DFT results

1. hexagonal ZrNi (space group P6̄m2), 7.5 GPa: PET-MAD-S 1.6 (machine-learned potential) enthalpy relative to the P4/nmm structure 216.5 meV/atom